gas-phase dissociative ionization e⁻ + ZnCl2(py) → ZnCl2⁺ + pyridine + 2 e⁻, py: pyridine by PBE0-D3(BJ)//ωB97X-D3(BJ) (remark: not checked against measurements) → thermochemical onset at 0 K 12.55 eV
gas-phase ion-pair formation e⁻ + Ti(OEt)4 → Ti(OEt)3⁺ + OEt⁻ + e⁻ by r2SCAN-D4//ωB97X-D3(BJ) (remark: not checked against measurements) → thermochemical onset at 0 K 8.76 eV